Calculations on Cl incorporated on the Se sublattice (ClSe) (site 2 of 4) in ordered In0.5Ga0.5Se [P-6m2, hexagonal] (1-in-24 replacement) with LDA (remark: doubtful: it includes the strain energy of another functional's geometry) yield a ΔE_sub of 0.43 eV.
Calculations on the (010) surface of Hf2Co4Ga3 [C2/m] (4.3 Å film) with HSE06 yield a calculated bandgap energy of 0.00 eV.
With r²SCAN, we obtain for Al substituting for In (4-fold site) in ScIn2S4 [Imma] (1 in 8) a cell parameter a of 7.588 Å, a unit-cell edge length b of 7.659 Å, a c-axis length of 11.14 Å, a mean dopant-site bond length (CN = 4) of 2.296 Å and a ΔV_atom/V_atom of -0.908 %.
Calculations on Cd2ZnHg5S2Te6 [Cm] with r²SCAN yield a cell volume per atom of 31.9 Å³/atom.
Calculations on a neutral H interstitial defect (H_i) in MnNiCu2 [P4/mmm, tetragonal] (pure-element reservoirs, 32-atom supercell) with r²SCAN yield an energy of formation of 0.27 eV.
Calculations on Cs2Li2SeS [P-1] with r²SCAN yield a conduction-band effective mass of 0.37 m_0.
Calculations on Sb incorporated on the Sn sublattice (SbSn) (site 2 of 2) in K3AuSn4 [Pmmn, orthorhombic] (1-in-16 replacement) with SevenNet-0+D3(BJ) (machine-learned potential) yield a ΔE_sub of -0.09 eV.
With r²SCAN, we obtain for Y6CoBiSb [P-6, hexagonal] a calculated bandgap energy of 0.00 eV.
Calculations on Mg4MoW3N8 [Imm2] with SevenNet-0 (machine-learned potential) yield a transverse acoustic velocity v_T in polycrystalline form of 2.503 km s⁻¹ and a Debye temperature (elastic) of 392.7 K.
Calculations on the CaAuBiSe3(100) surface [P2_1/m, monoclinic] (t_film = 15.1 Å) with HSE06 yield an electron affinity of 4.13 eV.
With LDA, we obtain for Ge incorporated on the Sb sublattice (GeSb) in HgSbP [P3m1, trigonal] (1-in-9 replacement) a D(E) averaged from about 0.4 eV below to about 0.4 eV above E_F of 0.318 states/eV per atom.
Calculations on Au3Bi5Sb [P31m] with PBEsol yield a bulk modulus B of 63 GPa.
With PBEsol, we obtain for the Ag2CdSiSeTe3(010) surface [Cm, monoclinic] (t_film = 13.1 Å) an electron affinity of 4.43 eV.
With PBEsol, we obtain for the RuCoGaGe(110) surface [F-43m, cubic] (t_film = 10.4 Å) a vacuum work function of 4.86 eV.
With PET-OMat-S+D3(BJ) (machine-learned potential), we obtain for HfTiSnSe3S3 [Cm, monoclinic] a cell volume per atom of 22.4 Å³/atom.
With PET-MAD-S 1.6 (machine-learned potential), we obtain for ordered Ba0.5Ca0.5Pb2 [Pnma, orthorhombic] a ΔE_f of -0.51 eV per atom.
Calculations on the MgAuZn2(100) surface [I4/mmm, tetragonal] (t_film = 10.1 Å) with mBEEF (remark: doubtful) yield a vacuum work function of 4.28 eV.
Calculations on La3PSe2 [Immm, orthorhombic] with r²SCAN yield a ΔE_f of -2.18 eV per atom.
Calculations on neutral interstitial Mo (Mo_i) in VMo2CrO6 [R3, rhombohedral] (supercell of 40 atoms) with B3LYP (remark: doubtful: the moment doesn't fit the electron count, so bands are partly filled on this k-mesh) yield a calculated HOMO-LUMO energy gap ΔE_HL of 0.000 eV, a net spin magnetisation per cell of 2.25 Bohr magnetons and a largest atomic spin magnetic moment of 2.304 Bohr magnetons.
With r²SCAN, we obtain for spinel CdAl2O4 an arithmetic mean of the Voigt and Reuss shear moduli of 71.55 GPa, an aggregate Young's modulus Y (VRH) of 191.3 GPa, an elastic constant C11 of 249.2 GPa, an elastic constant C12 of 169.2 GPa, an elastic constant C44 of 105.6 GPa and a Poisson's ratio (Hill) of 0.337.
Calculations on neutral interstitial O (O_i) in HFeO2 [P1, triclinic] (supercell of 32 atoms) with r2SCAN+rVV10 yield a calculated widest band gap in the vicinity of the Fermi level of 1.379 eV and a calculated HOMO-LUMO energy gap ΔE_HL of 1.379 eV.
Calculations on the Ca3Mg2In3(010) surface [Immm, orthorhombic] (t_film = 12.3 Å) with r2SCAN+D3(BJ)-ATM yield a vacuum work function of 3.31 eV.
With LDA, we obtain for a sheet of Hf2SSe3 an electron affinity of 5.24 eV.
Calculations on Sr2ZnNBi [P2_1/m, monoclinic] with PBEsol yield a bulk modulus B of 46 GPa.